First-principles data

crystal, space group, case, method, remark, work function [eV], experiment
HfB2, -, "(10-11) film, film thickness ~15 Å", HSE12s, -, 4.31, -
InAg3Ba, -, "(100) film, t ≈ 8 Å, outermost Ag atoms replaced with Cu", HSE06, -, 3.22, -
YPt2Si, Pnma, "(100) surface, 7.3 Å film", r2SCAN, -, 4.87, -
AuBa3, -, "(11-20) film, t ≈ 14 Å, outermost Au atoms replaced with Cu", PBEsol, -, 2.46, -
RhRu5Ta6, -, "(100) film, ~12 Å thick ({110} of the parent tetragonal lattice)", r2SCAN, -, 4.53, -
Pt5Rh, -, "(100) film, t ≈ 10 Å, outermost Pt atoms replaced with Ir", LDA, -, 5.96, -
TiRuRhZn, -, "(110) film, about 8 Å thick, with Ni for the outermost Rh", r2SCAN, -, 4.47, -
CoFePBr, Pmm2, "sheet, 3L", rev-vdW-DF2, doubtful, 3.57, -
Au8InSn2, C2/m, "(001) surface, 6.4 Å film", vdW-DF, -, 4.44, -
NbTiO4, -, "(110) film, film thickness ca. 7 Å, Miller indices {100} in the underlying tetragonal lattice, S substitution at the outermost O positions", TM, -, 5.55, -
TaIrSi, Pnma, "(110) surface, 6.5 Å film", PBEsol, -, 4.56, -
Ni2Mo, -, "(001) film, film thickness ~11 Å", SG4, -, 4.16, -
Ba2SrAu6, P6/mmm, "(10-10) surface, 7.1 Å film", HISS, -, 3.07, -
WSTe, -, "substitutional antimony on the tellurium site in a sheet, substitution level 1/12", HSE06, doubtful, 5.06, -
BiTaTi2, -, "(110) film, t ≈ 12 Å, outermost Bi atoms replaced with P", PBEsol, -, 4.08, -
(100)-oriented Mg3Si2 surface, P43212, film thickness 10.4 Å, HSE06, -, 3.55, -
MnRuNiGa, F-43m, "(110) surface, 4.1 Å film", PBEsol+SOC, -, 4.66, -
AlPt2MgCa, -, "(100) film, film thickness ~10 Å", r2SCAN, -, 3.72, -
(11-20)-oriented θ-TaN surface, -, film thickness 7.3 Å, r2SCAN+rVV10, -, 4.64, "TaN (phase not stated): work function = 4.3 eV (film, approximate, gate metal)"
(100)-oriented Zn2Ag2Sr surface, P4/nmm, film thickness 4.5 Å, HISS, doubtful, 3.41, -
Ca2Zn3Al, Cm, "(010) surface, 6.7 Å film", HSE06, -, 3.67, -
(110)-oriented CaLi2Ge surface, Fm-3m, film thickness 9.3 Å, r2SCAN, -, 3.03, -
InSiTe3, -, "substitutional germanium on the indium site in a sheet, substitution level 1/6", r2SCAN, -, 5.24, -
(111)-oriented Ga2Sc6N surface, Fm-3m, film thickness 5.0 Å, HSE06, -, 4.05, -
(010)-oriented Mo3V surface, Immm, film thickness 6.5 Å, LDA, -, 5.26, -
(001)-oriented CoVAs surface, Pnma, film thickness 3.4 Å, PBEsol, -, 4.27, -
W2NiB2, Immm, "(010) surface, 6.8 Å film", r2SCAN, -, 5.08, -
TaSn3SSe7, Pm, "sheet, 1 layer", HSE06+D3(BJ), -, 5.33, -
Ti2PS2, R-3m, "sheet, 1 layer thick", vdW-DF3-opt2, -, 5.79, -
(110)-oriented PdMoHf2 surface, P4/mmm, film thickness 9.3 Å, MS1, -, 4.16, -
(100)-oriented Mo7W5 surface, C2/m, film thickness 6.7 Å, r2SCAN, -, 4.85, -
FePt2, P63/mmc, "(11-20) surface, 8.6 Å film", LDA, -, 5.47, -